When ordered In₀.₂Al₀.₈ (P3̄) is calculated with DFT-r2SCAN, the formation energy per atom is 0.0 eV atom⁻¹.
We ran DFT-r2SCAN on KLaMgO₆Te (I4̄) and found that its formation energy per atom is -2.4 eV atom⁻¹.
We ran DFT-r2SCAN on Mg₃Sc (I4̄3m) and found that its formation energy per atom is 0.0 eV atom⁻¹.
We ran DFT-r2SCAN on VZn (Cmme) and found that its formation energy per atom is -0.1 eV atom⁻¹.
We ran DFT-r2SCAN on CdSe₂Sn (Pnma) and found that its formation energy per atom is -0.6 eV atom⁻¹.
We ran r²SCAN+U on Ca₅O₁₃V₃ (P3̄) and found that its formation energy per atom is -3.0 eV atom⁻¹.
When MgSe (P6₃/mmc) is calculated with DFT-r2SCAN, the formation energy per atom is -1.4 eV atom⁻¹. As measured, MgSe (phase not stated) has a formation enthalpy of -272.9 kJ/mol.
We ran DFT-HSE06 on O₂₀P₃V₅ (P4/n) and found that its formation energy per atom is -2.3 eV atom⁻¹.
We ran DFT-r2SCAN on Ba₁₆O₂₄PbPt₇ (Amm2) and found that its formation energy per atom is -2.2 eV atom⁻¹.
When LaNaO₆Ti₂ (Pmc2₁) is calculated with DFT-r2SCAN, the formation energy per atom is -3.3 eV atom⁻¹.
We ran DFT-r2SCAN on B₁₁Rh₂Zr₄ (R3̄m) and found that its formation energy per atom is -0.8 eV atom⁻¹.
We ran DFT-HSE06 on Al₃As₃MgTe (Pca2₁) and found that its formation energy per atom is -0.7 eV atom⁻¹.
We ran r²SCAN+rVV10 on Hf₂N₂O (P1) and found that its formation energy per atom is -2.5 eV atom⁻¹.
We ran DFT-r2SCAN on Al₂Se₃ (Cmc2₁) and found that its formation energy per atom is -1.0 eV atom⁻¹. As measured, Al2Se3 (phase not stated) has a formation enthalpy of -1.125 eV/atom (298 K).
We ran DFT-HSE06 on Cr₂O₉Ti₂V₂ (P3̄c1) and found that its formation energy per atom is -2.7 eV atom⁻¹.
When GdGe₃₉SbSe₃₁Te₈ (P1) is calculated with DFT-r2SCAN, the formation energy per atom is -0.2 eV atom⁻¹.
We ran DFT-r2SCAN on Al₃BaLa₄Si₇ (P6̄m2) and found that its formation energy per atom is -0.6 eV atom⁻¹.
When FeB-type LaSi is calculated with DFT-r2SCAN, the formation energy per atom is -0.8 eV atom⁻¹. When it is measured, the formation enthalpy is -130 kJ/mol (298 K).
When AcBrS (Pbca) is calculated with r²SCAN+rVV10, the formation energy per atom is -2.5 eV atom⁻¹.
When Pt₂Te₃ (R3̄) is calculated with DFT-r2SCAN, the formation energy per atom is -0.3 eV atom⁻¹.
We ran DFT-r2SCAN on O₄PRh (Imma) and found that its formation energy per atom is -1.7 eV atom⁻¹.
We ran DFT-r2SCAN on C₇Nb₁₀Zn₂ (Pm) and found that its formation energy per atom is -0.6 eV atom⁻¹.
When N₂SrTa (P4/nmm) is calculated with DFT-r2SCAN, the formation energy per atom is -1.2 eV atom⁻¹.
We ran r²SCAN+rVV10 on H₄N₇ORe₃W (Pm) and found that its formation energy per atom is -0.5 eV atom⁻¹.
We ran r²SCAN+U on Cu3Ta4O12 (C2/m) and found that its formation energy per atom is -2.4 eV atom⁻¹.
We ran DFT-r2SCAN on NaHf2N3 (P63/mmc) and found that its formation energy per atom is -1.6 eV atom⁻¹.
We ran r²SCAN+rVV10 on BiNb₂S₄Sn (R3̄m) and found that its formation energy per atom is -1.0 eV atom⁻¹.
We ran DFT-r2SCAN on Mg₃N₁₄Si₄Ta₅ (P3m1) and found that its formation energy per atom is -1.2 eV atom⁻¹.
When RbF·H₂O (Pmma) is calculated with DFT-r2SCAN, the formation energy per atom is -1.8 eV atom⁻¹.
When Fe₂Ga₃ (P3̄m1) is calculated with DFT-r2SCAN, the formation energy per atom is -0.1 eV atom⁻¹.
When NaSi5As2 (C2/m) is calculated with DFT-r2SCAN, the formation energy per atom is -0.2 eV atom⁻¹.
When CsGaO₆Ti₂ (Immm) is calculated with r²SCAN+rVV10, the formation energy per atom is -2.9 eV atom⁻¹.